crystal & space group & system & theory & net moment [μB per atom] \\
\hline
PbCoRh$_2$ & I4/mmm, tetragonal & - & MVS & 0.67 \\
Ni$_8$Co$_2$Rh & C2/m, monoclinic & (010)-plane biaxial strain: -1.6% & r2SCAN & 0.93 \\
Pt$_2$UGe$_2$ & P4/nmm, tetragonal & - & r2SCAN & 0.49 \\
FeAg2 & Pnma & - & LDA & 0.90 \\